First-principles data

crystal; symmetry; functional; remark; enthalpy of formation [eV per atom]
titanium palladium silicide (TiPdSi); P6₃mc; AM05; -; -0.81
LiInO₂ (lithium indium oxide); R3̄m; DFT (PBEsol); -; -1.80
CuSnO3; Pnma; r2SCAN meta-GGA; -; -1.24
La6InPb3; Pmm2; HSE06 hybrid DFT; doubtful: it relaxed to a cell whose proportions differ from the given one's by over 8%; -0.64
LaC₃O₆H₃; R3m; DFT (PBEsol); -; -1.51
ReAlPb intermetallic; P4/nmm; r2SCAN meta-GGA; -; 0.20
Tl₄GeBi₂S; I4̄2m; SevenNet-l3i5 (machine-learned potential); -; 0.12
CaICl; C2/m; HSE06+D3(BJ); -; -2.41
YAgSeS; P3m1; r²SCAN+SOC; -; -1.50
lutetium scandium bismuth telluride (Lu₅ScBi₃Te₃); Cm; HSE06 hybrid DFT; -; -1.12
LaZrCo₂Sn₂ intermetallic; P3̄m1; r2SCAN meta-GGA; -; -0.48
gallium aluminum indium nitride (Ga₂AlIn₂N₅); R3m; PET-OMat-S (machine-learned potential); -; -0.39